crystal; space group; system; functional; remark; isotropic ¹¹⁵In hyperfine coupling a [MHz]; axial ¹¹⁵In hyperfine coupling b (A∥ = a + 2b) [MHz]
bixbyite In2O3; Ia-3; Mg on In's site next to a vacancy of O, charge +2, spin 1/2, on the In site with 6 O at a mean 2.19 Å, about C1 symmetry, nucleus: In with 6 O at 2.12 to 2.36 Å, 4.62 Å from the atom with the most spin; DD-PBE0 on HSE06 geometries; the isotropic part lacks core polarization; -115; 3.38
indium gallium zinc oxide; P2/m; oxygen interstitial, Ga and Zn ordered in rows, charge +1, spin 1/2, about Cs symmetry, nucleus: In with 6 O at 2.12 to 2.31 Å, 2.31 Å from the atom with the most spin; r²SCAN on HSE06 geometries; "the state is in doubt; the isotropic part lacks core polarization"; -21.7; -0.81